{"formula": "amorphous ZrF4", "case": "top Zr atom (originally bonded to 6 F) carrying 2 NMe2 (the surface has 2 F fewer), 1.39 nm² cell", "xc": "r2SCAN+rVV10", "remark": "a state may be metastable; one site of one small amorphous model", "Bader charge of the Zr atom [e]": 2.66, "total Bader charge of the ligands [e]": -0.89, "outward displacement of the Zr atom [Å]": -0.08, "length of the Zr atom's shortest bond to the surface [Å]": 2.08, "number of the Zr atom's remaining bonds to the surface": 5}